First-principles data

DFT-r2SCAN gives an O atom (bonded to 2 In and 1 Zn; 2.95 Å from the defect) at an O vacancy holding one H (charge +1; as H on metal; the missing O was bonded to 1 In, 1 Ga and 2 Zn; nearest metals Ga at 1.7 Å, Zn at 2.1 Å, In at 2.5 Å, Zn at 2.8 Å and Zn at 3.5 Å) in amorphous phase of In-Ga-Zn-O with 4:2:3 cation stoichiometry (remark: not checked against measurements; a learned potential made the glass; without the cell's charged background, about 0.2 eV higher per unit of positive charge; with the core hole its sign may differ) an O 1s BE shift (initial state only) vs. mean O BE of the defect-free film of -0.24 eV and an initial-state chemical shift of the O 1s XPS binding energy from the same atom's defect-free value of 0.11 eV.
DFT-r2SCAN predicts that an O atom (bonded to 2 In and 2 Zn; 3.25 Å from the defect) at an O vacancy holding two H (charge +2; as one H on metal and a hydroxyl; the missing O was bonded to 2 In and 2 Zn; nearest metals Zn at 1.7 Å, Zn at 1.9 Å, In at 2.9 Å, In at 3.4 Å and Ga at 3.5 Å) in amorphous InGaZnO4 (cooled at 270 K/ps) (remark: not checked against measurements; a learned potential made the glass; includes a lasting rearrangement of the glass; without the cell's charged background, about 0.2 eV higher per unit of positive charge; with the core hole its sign may differ) has an O 1s BE shift (initial state only) vs. mean O BE of the defect-free film of -0.34 eV and an initial-state chemical shift of the O 1s XPS binding energy from the same atom's defect-free value of 0.16 eV.
DFT-r2SCAN gives an O atom (bonded to 2 In and 2 Zn; 2.81 Å from the defect) at an O vacancy holding two H (charge +2; as one H on metal and a hydroxyl; the missing O was bonded to 2 In and 2 Zn; nearest metals Zn at 1.8 Å, Zn at 2.3 Å, In at 2.5 Å, In at 2.6 Å and Zn at 2.8 Å) in amorphous indium zinc oxide with an atomic In:Zn ratio of 1:3 (remark: not checked against measurements; a learned potential made the glass; without the cell's charged background, about 0.2 eV higher per unit of positive charge; with the core hole its sign may differ) an O 1s BE shift (initial state only) vs. mean O BE of the defect-free film of -0.08 eV and an initial-state chemical shift of the O 1s XPS binding energy from the same atom's defect-free value of 0.22 eV.
DFT-r2SCAN gives an O atom (bonded to 1 In, 1 Ga and 1 Zn; 2.86 Å from the defect) at interstitial H (charge +1; as a hydroxyl; nearest metals Ga at 2.5 Å, Zn at 2.6 Å, Zn at 2.6 Å, Ga at 2.7 Å and In at 2.7 Å) in amorphous In-Ga-Zn oxide (In:Ga:Zn = 1:1:2) (remark: not checked against measurements; a learned potential made the glass; without the cell's charged background, about 0.2 eV higher per unit of positive charge; with the core hole its sign may differ) an O 1s BE shift (initial state only) vs. mean O BE of the defect-free film of -0.12 eV and an initial-state chemical shift of the O 1s XPS binding energy from the same atom's defect-free value of 0.04 eV.